First-principles data

Task: estimate the rev-vdW-DF2 result for BHOC(CH$_{3}$)(CHC(CH$_{3}$)(O)) adsorbed on the Mo(110) surface.
Answer: longest oxygen-carbon bond length in the adsorbate 1.46 Å and largest C-C bond length inside the adsorbate 1.51 Å

Q: What does rev-vdW-DF2 give for BH$_{2}$OC(CH$_{3}$)(CHC(CH$_{3}$)(O)) adsorbed on the Ru(10$\bar{1}$5) surface?
A: The longest oxygen-carbon bond length in the adsorbate is 1.44 Å and the largest C-C bond length inside the adsorbate is 1.52 Å.